Calculated properties

r2SCAN+rVV10 gives the reaction TiBr4 → TiBr3* + Br* at a full inhibitor layer of aniline (bound by aniline → C6H6N* + ½ H2; 5.4 per nm²) on bare Cu(111) (1.48 nm² cell) (remark: not checked against measurements; a surface atom is drawn up, over an unknown barrier; includes a rearrangement of the surface; the inhibitors move aside, over an unknown barrier) a reaction energy (from the separated reactants to the adsorbed products) of 0.43 eV.
optB88-vdW//r2SCAN+rVV10 gives the reaction O-H* + Mo(NtBu)2(NMe2)2 → O-Mo(NtBu)2(NMe2)* + HNMe2 (Mo(NtBu)2(NMe2)2 = bis(tert-butylimido)bis(dimethylamido)molybdenum) on Ru(0001) surface covered by disordered RuO₂ with 3.8 OH/nm² (Ru native-oxide model) (supercell area of 1.57 nm²) (remark: not checked against measurements; its electronic state is in doubt; one patch of a glass that a learned potential made) a reaction energy (from the separated reactants to the adsorbed products) of -2.91 eV, a reaction energy (from the separated reactants to the separated products) of -2.19 eV and a desorption energy of the gaseous product of 0.72 eV.